Simulation summary

We ran HSE06 on a vacant Hf site next to a substitutional S impurity at the O site in monoclinic HfO₂ in P2₁/c, monoclinic (charge -1, spin 1/2, on the O site with 3 Hf at a mean 2.08 Å, about C1 symmetry, nucleus: O with 3 Hf at 2.06 to 2.11 Å, 3.11 Å from the atom with the most spin) (remark: this charge is never the stable one) and found that its smallest-magnitude principal value of the ¹⁷O hyperfine tensor is -7.80 MHz, its ¹⁷O principal hyperfine coupling constant (middle by magnitude) is -7.89 MHz, its principal component of A(¹⁷O) with the largest absolute value is -23.0 MHz and its core spin-polarisation contribution to A_iso(¹⁷O) is 3.99 MHz.

We ran HSE06 on Ge on Zr's site next to N on O's site in monoclinic ZrO2 in P21/c (charge 0, spin 1/2, on the O site with 3 Zr at a mean 2.09 Å, about C1 symmetry, nucleus: O with 3 Zr at 2.05 to 2.17 Å, 2.81 Å from the atom with the most spin) (remark: this charge is never the stable one) and found that its smallest-magnitude principal value of the ¹⁷O hyperfine tensor is -5.29 MHz, its ¹⁷O principal hyperfine coupling constant (middle by magnitude) is -5.55 MHz, its principal component of A(¹⁷O) with the largest absolute value is -20.9 MHz and its core spin-polarisation contribution to A_iso(¹⁷O) is 4.15 MHz.

When a substitutional Pt impurity at the Al site in sapphire (Al₂O₃) (charge -2, spin 1/2, about C1 symmetry, nucleus: O with 4 Al at 1.86 to 2.01 Å, 2.9 Å from the atom with the most spin) is calculated with HSE06 (remark: this charge is never the stable one), the smallest-magnitude principal value of the ¹⁷O hyperfine tensor is -15.7 MHz, the ¹⁷O principal hyperfine coupling constant (middle by magnitude) is -15.8 MHz, the principal component of A(¹⁷O) with the largest absolute value is -26.0 MHz and the core spin-polarisation contribution to A_iso(¹⁷O) is 2.28 MHz.

We ran HSE06 on Co on Hf's site in HfZrO4 in Pc (polar orthorhombic phase, Hf and Zr in alternate (001) planes, charge 0, spin 5/2, about C1 symmetry, nucleus: O with 1 Co at 1.96 Å and 2 Zr at 2.05 to 2.17 Å, 1.96 Å from the atom with the most spin) (remark: a lower, rearranged state exists) and found that its smallest-magnitude principal value of the ¹⁷O hyperfine tensor is -7.99 MHz, its ¹⁷O principal hyperfine coupling constant (middle by magnitude) is -11.0 MHz, its principal component of A(¹⁷O) with the largest absolute value is -22.1 MHz and its core spin-polarisation contribution to A_iso(¹⁷O) is 5.31 MHz.

We ran HSE06 on Ge on Ga's site next to Zn on Ga's site in β-Ga2O3 in C2/m (charge +1, spin 1/2, on the Ga site with 4 O at a mean 1.84 Å and the Ga site with 4 O at a mean 1.84 Å, about C1 symmetry, nucleus: O with 3 Ga at 1.87 to 2.02 Å, 2.41 Å from the atom with the most spin) and found that its smallest-magnitude principal value of the ¹⁷O hyperfine tensor is -12.6 MHz, its ¹⁷O principal hyperfine coupling constant (middle by magnitude) is -12.7 MHz, its principal component of A(¹⁷O) with the largest absolute value is -127 MHz and its core spin-polarisation contribution to A_iso(¹⁷O) is 32.7 MHz.